DFT results

When Ga2AlAs2Sb (I-4m2) is calculated with GGA-PBE, the lowest ω_opt(Γ) (< 0 if imaginary) is 57.96 1/cm.
When Bi4Sn (I4/mmm, no. 139) is calculated with PBE+D3, the lowest ω_opt(Γ) (< 0 if imaginary) is 27.01 1/cm.
We ran PET-OMat-S (machine-learned potential) on ThPd4Al8 (I4/mmm) and found that its lowest ω_opt(Γ) (< 0 if imaginary) is 43.29 1/cm.
We ran RPBE on CuPt-ordered InGaP2 (R3m) and found that its lowest ω_opt(Γ) (< 0 if imaginary) is 65.86 1/cm.